Simulation summary

According to AM05, tetragonal NbCo₃Al₂ [P4/mmm] has a density of states within about 0.4 eV of the Fermi level of 0.626 states/eV per atom.

According to PET-OMAD-S (machine-learned potential), the (110) surface of WAl [Fd-3m] (8.8 Å film) has a surface energy of 2.2 J/m2.

At the DFT-HSE06 level, the (0 1 0) facet of monoclinic Ca₃Pd₄Sn₂ [C2/m] (6.8 Å thick film) shows a theoretical band gap of 0.0 eV.

According to EV93, a (101) slab of Pt₃Ga (~9 Å thick, outermost Pt replaced by Ni) has a theoretical band gap of 0.0 eV.

According to DFT-r2SCAN, tetragonal Ba₄Mg₄Pb₃Ge [I4mm] has a formation energy of -0.6 eV/atom.

According to HISS, Ag3AsSe4 [P-43m] has a density of states within about 0.4 eV of the Fermi level of 0.219 states/eV per atom.

At the vdW-DF3-opt1 level, the neutral Sb vacancy in orthorhombic Na₄Ag₂PSb [Amm2] (32-atom supercell, elemental reference states) (remark: doubtful: it includes the strain energy of another functional's geometry) shows a formation energy of 2.4 eV.

At the DFT-PBEsol level, a Mo substitutional on W in monoclinic WAl₅ [C2/c] (1 out of 6) shows a density of states within about 0.4 eV of the Fermi level of 0.265 states/eV per atom.

According to DFT-PBEsol, a Si substitutional on Ni in L12 PtNi₃ [Pm3̄m] (1 out of 24) (remark: doubtful) has a net spin moment of the cell of 15.95 μB.

According to DFT-PBEsol, the (0 1 0) facet of orthorhombic Ag₂SiSeTe₂ [Cmc2₁] (11.1 Å thick film) has a surface energy of 0.2 J/m2.

At the rev-vdW-DF2 level, a neutral Si vacancy in CoAlSi [F-43m] (24-atom cell) shows a density of states within about 0.4 eV of the Fermi level of 0.617 states/eV per atom.

At the DFT-r2SCAN level, Mo substituting for Hf in HfZr3N2 [Cmmm] (1 in 4) shows a density of states within about 0.4 eV of the Fermi level of 0.430 states/eV per atom.

According to DFT-r2SCAN, a Ta substitutional on Sr in cubic SrSiO₃ [Pm3̄m] (1 out of 7) (remark: doubtful: the moment doesn't fit the electron count, so bands are partly filled on this k-mesh) has a theoretical widest gap near the Fermi level of 2.840 eV and a theoretical gap between filled and empty levels of 0.000 eV.

At the DFT-r2SCAN level, the (110) surface of VPt3Zn2 [P4/mmm] (7.8 Å film) shows a density of states within about 0.2 eV of the Fermi level of 0.699 states/eV per atom.

At the r2SCAN+D3(BJ) level, a Ru substitutional on In in zincblende InAs [F4̄3m] (1 out of 16) shows a substitution energy of 2.2 eV.

According to PET-OMat-S (machine-learned potential), Hf substituting for Y in delafossite YCuO2 [R-3m] (1 in 7) has a substitution energy of 0.5 eV.

According to SOGGA11, a Pt substitutional on Rh (site 1 of 3) in monoclinic Sc₂Ir₃Rh₃B₄ [P2/m] (1 out of 6) has a density of states within about 0.4 eV of the Fermi level of 0.370 states/eV per atom.

At the DFT-r2SCAN level, Na substituting for In in In [Im-3m] (1 in 32) (remark: doubtful) shows a substitution energy of -0.8 eV.

At the TASK level, Hg substituting for In (site 2 of 2) in In4Al3Sb7 [Imm2] (1 in 8) shows a theoretical widest gap near the Fermi level of 0.910 eV and a theoretical gap between filled and empty levels of 0.000 eV.

At the BEEF-vdW level, the (0 1 0) facet of orthorhombic PbCdSnTe₃ [Imm2] (12.6 Å thick film) shows an electron affinity of 4.4 eV.

At the HSE06+D3 level, a sheet of SrCaI4 [P2/m] (2 layers) shows a cleavage energy of 0.1 J/m2.

At the DFT-HSE06 level, the (0 1 0) facet of orthorhombic Ba₂CuZn [Amm2] (14.0 Å thick film) shows a density of states within about 0.2 eV of the Fermi level of 0.631 states/eV per atom.

According to SCAN+rVV10, a Sc substitutional on Sr in β-SrHfS₃ (1 out of 8) (remark: doubtful: it includes the strain energy of another functional's geometry) has a substitution energy of 1.5 eV.

According to MACE-MPA-0 (machine-learned potential), tetragonal NbW₅Mo₄ [P4/mmm] has a shear modulus (Hill average) of 130.0 GPa, a Young's modulus (Hill average) of 345.0 GPa, an elastic constant C11 of 560.2 GPa, an elastic constant C12 of 220.2 GPa, an elastic constant C13 of 221.3 GPa and an elastic constant C33 of 553.9 GPa.

At the RS-DDH level, monoclinic ThZrTiO₆ [Cm] shows a theoretical widest gap near the Fermi level of 5.509 eV and a theoretical gap between filled and empty levels of 5.509 eV.

At the DFT-PBEsol level, monoclinic Ba₄GeTeBr₂ [P2/m] shows a bulk modulus of 22 GPa.

According to WC, the (1 0 0) facet of monoclinic YAl₃O₆ [C2/c] (9.6 Å thick film) has an ionization energy of 5.0 eV.

According to vdW-DF-cx, a Ga substitutional on Zn in hexagonal ZnC [P6₃/mmc] (6.25% Ga-doped) has a density of states within about 0.4 eV of the Fermi level of 0.152 states/eV per atom.

According to DFT-HSE06, hexagonal Sc₃Pd₂AlGa₃ [P6̄] has a formation energy of -0.9 eV/atom.

According to MS-PBEl, a Pd substitutional on Pt in tetragonal Pt₂AgSe₄ [I4₁/amd] (1 out of 8) (remark: doubtful: it includes the strain energy of another functional's geometry) has a substitution energy of 0.0 eV.

At the vdW-DF3-opt2 level, the neutral Ge vacancy in tetragonal MgLaPtGe₂ [I4̄m2] (periodic cell with 25 atoms) shows a density of states within about 0.4 eV of the Fermi level of 0.412 states/eV per atom.

At the DFT-HSE06 level, a Zr substitutional on Ti (next to 1 Ru) in monoclinic Ti₄TaRu [C2/m] (1 out of 24) shows a substitution energy of 0.6 eV.